Simulation summary

scalar-relativistic CCSD(T) predicts that a pair of neutral Na and La atoms in vacuum (lowest electronic state found, head-on collision, by centre-of-mass energy) (remark: not checked against measurements; less sure, as one determinant describes the pair poorly) has a r_min at 1 eV of 2.363 Å and a r_min at 3 eV of 2.058 Å.

scalar-relativistic CCSD(T) predicts that a pair of neutral Si and Xe atoms in vacuum (lowest electronic state found, head-on collision, by centre-of-mass energy) (remark: not checked against measurements) has a r_min at 1000 eV of 0.566 Å.

scalar-relativistic Hartree-Fock gives a pair of neutral He and Mo atoms in vacuum (lowest electronic state found, head-on collision, by centre-of-mass energy) (remark: not checked against measurements) a r_min at 1 eV of 1.887 Å, a r_min at 3 eV of 1.521 Å, a r_min at 10 eV of 1.199 Å, a r_min at 30 eV of 0.918 Å, a r_min at 100 eV of 0.643 Å and a r_min at 300 eV of 0.4448 Å.

scalar-relativistic LDA predicts that a pair of neutral Fe and Tl atoms in vacuum (lowest electronic state found, head-on collision, by centre-of-mass energy) (remark: not checked against measurements; lacks spin-orbit coupling, which matters here) has a r_min at 1 eV of 1.910 Å, a r_min at 3 eV of 1.815 Å, a r_min at 10 eV of 1.631 Å, a r_min at 30 eV of 1.408 Å and a r_min at 100 eV of 1.132 Å.

scalar-relativistic ωB97M-V gives a pair of neutral Te and W atoms in vacuum (lowest electronic state found, head-on collision, by centre-of-mass energy) (remark: not checked against measurements) a r_min at 300 eV of 1.000 Å, a r_min at 1000 eV of 0.748 Å and a r_min at 3000 eV of 0.551 Å.

scalar-relativistic MP2 gives a pair of neutral Ca and Xe atoms in vacuum (lowest electronic state found, head-on collision, by centre-of-mass energy) (remark: not checked against measurements) a r_min at 1000 eV of 0.611 Å and a r_min at 3000 eV of 0.4193 Å.

scalar-relativistic LDA gives a pair of neutral Ni and Br atoms in vacuum (lowest electronic state found, head-on collision, by centre-of-mass energy) (remark: not checked against measurements) a r_min at 1 eV of 1.581 Å, a r_min at 3 eV of 1.527 Å, a r_min at 10 eV of 1.401 Å, a r_min at 30 eV of 1.224 Å, a r_min at 100 eV of 0.993 Å and a r_min at 300 eV of 0.792 Å.

scalar-relativistic LDA predicts that an isolated pair of neutral Mg and La atoms (lowest electronic state found, head-on collision, by centre-of-mass energy) (remark: not checked against measurements) has a r_min at 1000 eV of 0.537 Å and a r_min at 3000 eV of 0.3617 Å.

scalar-relativistic MP2 gives a pair of neutral O and As atoms in vacuum (lowest electronic state found, head-on collision, by centre-of-mass energy) (remark: not checked against measurements) a r_min at 1 eV of 1.272 Å, a r_min at 3 eV of 1.236 Å, a r_min at 10 eV of 1.148 Å, a r_min at 30 eV of 1.014 Å, a r_min at 100 eV of 0.817 Å and a r_min at 300 eV of 0.603 Å.

scalar-relativistic PBE0 predicts that an isolated pair of neutral Li and Au atoms (lowest electronic state found, head-on collision, by centre-of-mass energy) (remark: not checked against measurements) has a r_min at 1 eV of 1.543 Å, a r_min at 3 eV of 1.441 Å, a r_min at 10 eV of 1.244 Å, a r_min at 30 eV of 1.015 Å, a r_min at 100 eV of 0.757 Å and a r_min at 300 eV of 0.545 Å.

scalar-relativistic PBE0 predicts that a pair of neutral Be and Ag atoms in vacuum (lowest electronic state found, head-on collision, by centre-of-mass energy) (remark: not checked against measurements) has a r_min at 1000 eV of 0.3603 Å and a r_min at 3000 eV of 0.2233 Å.

scalar-relativistic MP2 gives a pair of neutral Ca and Zn atoms in vacuum (lowest electronic state found, head-on collision, by centre-of-mass energy) (remark: not checked against measurements; less sure, as one determinant describes the pair poorly) a r_min at 10 eV of 1.633 Å, a r_min at 30 eV of 1.275 Å and a r_min at 3000 eV of 0.3484 Å.

scalar-relativistic ωB97M-V predicts that a pair of neutral Nb and Ir atoms in vacuum (lowest electronic state found, head-on collision, by centre-of-mass energy) (remark: not checked against measurements) has a r_min at 300 eV of 0.948 Å, a r_min at 1000 eV of 0.719 Å and a r_min at 3000 eV of 0.527 Å.

scalar-relativistic LDA predicts that a pair of neutral Ge and I atoms in vacuum (lowest electronic state found, head-on collision, by centre-of-mass energy) (remark: not checked against measurements) has a r_min at 1 eV of 1.881 Å, a r_min at 3 eV of 1.810 Å, a r_min at 10 eV of 1.651 Å, a r_min at 30 eV of 1.431 Å, a r_min at 100 eV of 1.145 Å and a r_min at 300 eV of 0.901 Å.

scalar-relativistic Hartree-Fock gives a pair of neutral Mn and In atoms in vacuum (lowest electronic state found, head-on collision, by centre-of-mass energy) (remark: not checked against measurements) a r_min at 1000 eV of 0.610 Å and a r_min at 3000 eV of 0.4322 Å.

scalar-relativistic LDA gives a pair of neutral Nb and Ru atoms in vacuum (lowest electronic state found, head-on collision, by centre-of-mass energy) (remark: not checked against measurements) a r_min at 1000 eV of 0.673 Å and a r_min at 3000 eV of 0.4775 Å.

scalar-relativistic r²SCAN gives a pair of neutral Sc and Pd atoms in vacuum (lowest electronic state found, head-on collision, by centre-of-mass energy) (remark: not checked against measurements) a r_min at 1000 eV of 0.591 Å and a r_min at 3000 eV of 0.4051 Å.

scalar-relativistic PBE0 gives a pair of neutral Al and Cs atoms in vacuum (lowest electronic state found, head-on collision, by centre-of-mass energy) (remark: not checked against measurements) a r_min at 1 eV of 2.362 Å, a r_min at 3 eV of 2.117 Å, a r_min at 10 eV of 1.779 Å, a r_min at 30 eV of 1.458 Å, a r_min at 100 eV of 1.095 Å and a r_min at 300 eV of 0.804 Å.

scalar-relativistic MP2 gives an isolated pair of neutral Ru and Sb atoms (lowest electronic state found, head-on collision, by centre-of-mass energy) (remark: not checked against measurements) a r_min at 1 eV of 1.883 Å, a r_min at 3 eV of 1.816 Å, a r_min at 10 eV of 1.678 Å, a r_min at 30 eV of 1.477 Å and a r_min at 100 eV of 1.217 Å.

scalar-relativistic MP2 predicts that a pair of neutral Co and Hg atoms in vacuum (lowest electronic state found, head-on collision, by centre-of-mass energy) (remark: not checked against measurements; far from CCSD(T), as second order isn't enough) has a r_min at 10 eV of 1.659 Å.

scalar-relativistic CCSD(T) gives an isolated pair of neutral F and Sb atoms (lowest electronic state found, head-on collision, by centre-of-mass energy) (remark: not checked against measurements) a r_min at 1 eV of 1.486 Å, a r_min at 3 eV of 1.436 Å, a r_min at 10 eV of 1.323 Å, a r_min at 30 eV of 1.164 Å, a r_min at 100 eV of 0.943 Å and a r_min at 300 eV of 0.705 Å.

scalar-relativistic MP2 predicts that a pair of neutral As and I atoms in vacuum (lowest electronic state found, head-on collision, by centre-of-mass energy) (remark: not checked against measurements) has a r_min at 1 eV of 1.971 Å, a r_min at 3 eV of 1.880 Å, a r_min at 10 eV of 1.700 Å, a r_min at 30 eV of 1.468 Å, a r_min at 100 eV of 1.170 Å and a r_min at 300 eV of 0.914 Å.

scalar-relativistic r²SCAN gives an isolated pair of neutral H and Si atoms (lowest electronic state found, head-on collision, by centre-of-mass energy) (remark: not checked against measurements) a r_min at 1 eV of 1.034 Å, a r_min at 3 eV of 0.966 Å, a r_min at 10 eV of 0.822 Å, a r_min at 30 eV of 0.630 Å, a r_min at 100 eV of 0.3838 Å and a r_min at 300 eV of 0.2196 Å.

scalar-relativistic Hartree-Fock gives an isolated pair of neutral In and Sb atoms (lowest electronic state found, head-on collision, by centre-of-mass energy) (remark: not checked against measurements) a r_min at 1000 eV of 0.731 Å and a r_min at 3000 eV of 0.527 Å.